DFT results

compound; space group; system; method; result
Sn3MoS6Se2; C2/m; at 1 GPa; r2SCAN meta-GGA; "first-shell Sn bond distance (max.) 2.695 angstrom; ΔV/V -2.386 %"
Zn2Sn2BiAsSb2; P1; +1.2% uniaxial strain along [001]; GGA-PBEsol; "first-shell Sn bond distance (max.) 2.897 angstrom; average transverse strain -0.336 %"
SnF4; C2/c; at 4 GPa; HSE06+D3; "first-shell Sn bond distance (max.) 2.096 angstrom; ΔV/V -7.704 %"
PtSnTiTe6; Cm; -2.4% biaxial strain in the (010) plane; r²SCAN+rVV10; "first-shell Sn bond distance (max.) 2.930 angstrom; εzz (z normal to the (010) plane) 1.133 %"